First-principles data

| Compound | System | Theory | Remark | Result |
|---|---|---|---|---|
| InGaZnO4 in the amorphous phase | Zn atom (bonded to 5 O; 3.92 Å from the defect) at an O vacancy holding one H (charge -1; as H on metal; the missing O was bonded to 1 In and 3 Zn; nearest metals In at 1.4 Å, Zn at 2.2 Å, Zn at 2.4 Å, Zn at 3.0 Å and In at 3.2 Å) | LAK on r2SCAN geometries | such values missed their lab check; a learned potential made the glass; metals trap two of the electrons, and in HSE06 such forms are almost never as stable as charge +1; includes a lasting rearrangement of the glass | ⁶⁷Zn NQCC (C_Q) 26.5 MHz |
| amorphous In-Zn oxide (In:Zn = 1:5) | Zn atom (bonded to 4 O; 3.19 Å from the defect) at an O vacancy (charge 0; the missing O was bonded to 3 In; nearest metals In at 1.8 Å, In at 1.9 Å, In at 2.3 Å, Zn at 3.1 Å and Zn at 3.2 Å) | HSE06 on r2SCAN geometries | such values missed their lab check; a learned potential made the glass; the sign means little, as η is near 1 | ⁶⁷Zn NQCC (C_Q) -19.4 MHz |
| amorphous oxide with a metal composition of In:Ga:Zn = 1:1:4 | Zn atom (bonded to 4 O; 3.24 Å from the defect) at an O vacancy holding one H (charge -1; as H on metal; the missing O was bonded to 1 Ga and 3 Zn; nearest metals Ga at 1.7 Å, Zn at 2.0 Å, Zn at 2.5 Å, Zn at 2.6 Å and Zn at 3.3 Å) | HSE06 on r2SCAN geometries | such values missed their lab check; a learned potential made the glass; it may ionize in a larger cell; metals trap two of the electrons, and in HSE06 such forms are almost never as stable as charge +1; includes a lasting rearrangement of the glass | ⁶⁷Zn NQCC (C_Q) -21.0 MHz |
| amorphous oxide of In and Zn in the atomic ratio 1:2 | Zn atom (bonded to 4 O at 1.90 to 2.05 Å), no defects, quench #2 | HSE06 on r2SCAN geometries | such values missed their lab check; a learned potential made the glass | ⁶⁷Zn NQCC (C_Q) -21.8 MHz |
| amorphous In-Ga-Zn oxide (In:Ga:Zn = 1:1:2) | Zn atom (bonded to 5 O; 2.00 Å from the defect) at an O vacancy holding one H (charge -1; as H on metal; the missing O was bonded to 2 In and 2 Zn; nearest metals In at 1.7 Å, Zn at 1.9 Å, Zn at 2.0 Å, Zn at 2.6 Å and Zn at 3.3 Å) | LAK on r2SCAN geometries | such values missed their lab check; a learned potential made the glass; it may ionize in a larger cell; metals trap two of the electrons, and in HSE06 such forms are almost never as stable as charge +1; includes a lasting rearrangement of the glass | ⁶⁷Zn NQCC (C_Q) -15.2 MHz |
| amorphous oxide of Ga and Zn in the atomic ratio 1:2 | Zn atom (bonded to 4 O at 1.92 to 2.04 Å), no defects, quench #2 | LAK on r2SCAN geometries | such values missed their lab check; a learned potential made the glass | ⁶⁷Zn NQCC (C_Q) 19.3 MHz |
| amorphous In-Ga-Zn oxide (In:Ga:Zn = 1:3:2) | Zn atom (bonded to 4 O; 3.36 Å from the defect) at an O vacancy holding one H (charge -1; as H on metal; the missing O was bonded to 1 In and 2 Ga; nearest metals Ga at 1.5 Å, Ga at 1.7 Å, In at 2.7 Å, Zn at 3.1 Å and In at 3.5 Å) | HSE06 on r2SCAN geometries | such values missed their lab check; a learned potential made the glass; metals trap two of the electrons, and in HSE06 such forms are almost never as stable as charge +1 | ⁶⁷Zn NQCC (C_Q) 51.8 MHz |
| amorphous In-Zn oxide (In:Zn = 1:3) | Zn atom (bonded to 4 O; 4.00 Å from the defect) at interstitial H (charge -1; as H on metal; nearest metals Zn at 1.7 Å, Zn at 1.7 Å, In at 2.6 Å, Zn at 2.8 Å and Zn at 3.0 Å) | r²SCAN | such values missed their lab check; a learned potential made the glass; usually not the lowest form at this charge; includes a lasting rearrangement of the glass | ⁶⁷Zn NQCC (C_Q) 12.1 MHz; asymmetry parameter of the nuclear quadrupole interaction 0.18 |